Simulation summary

Br7Ir3Se (P3m1) | r2SCAN+rVV10 | volume: 25.1 Å³/atom
Ge2Ir2Rb (I4/mmm) | r2SCAN meta-GGA | bulk modulus: 41 GPa
K2S11Si5 (P1) | r2SCAN+rVV10 | density: 2.20 g/cm³ | energy above competing phases: 32 meV/atom | cohesive energy: 4.25 eV/atom
CsMgSeTe2Y (Cmcm) | HSE06 under pressure (with r2SCAN+rVV10's cells and pressures) | least direct HSE06 gap's slope with the logarithm of the volume: 1.61 eV
zinc-blende MgSe (F-43m) | the RPA on the volume (on PBEsol's orbitals) | volume by the RPA: 26.09 Å³ per atom
Cs2Ni2As2O3(AsO4)2 (P3) | r2SCAN+U | density: 4.36 g/cm³ | energy above competing phases: 29 meV/atom
Na4Se4Sn (P-421c) | r2SCAN+rVV10 | volume: 26.4 Å³/atom
As2MnO7 (R-3) | r2SCAN+U | density: 3.88 g/cm³ | energy above competing phases: 9 meV/atom
I6InNb (R-3) | HSE06 hybrid DFT | calculated least direct gap: 0.79 eV
ScGe (Cmcm) | the RPA on formation and cohesion (on PBEsol's orbitals) | formation energy by the RPA: -0.85 eV per atom | cohesive energy by the RPA: 4.50 eV per atom
Ba4FHgLiTl (P4/nmm) | r2SCAN meta-GGA | formation energy: -1.06 eV/atom
TiSb (titanium monoantimonide) (P213) | DFT (PBEsol) | density: 7.39 g/cm³ | states at Fermi level: 0.55 per eV per atom
Ru2SSe4Zn (Pca21) | r2SCAN meta-GGA | formation energy: -0.58 eV/atom
Br6KMnRu (P312) | r2SCAN+U+rVV10 | calculated least direct gap: 0.48 eV
CaPdSn (Pnma) | r2SCAN meta-GGA | density: 6.48 g/cm³ | energy above competing phases: -45 meV/atom | cohesive energy: 3.99 eV/atom | states at Fermi level: 0.37 per eV per atom
Cl4VZn (Pmc21) | r2SCAN+U | largest atomic moment: 2.40 μB | magnetisation: 0.00 T | lead of parallel spins over the best other order: -127 meV per magnetic atom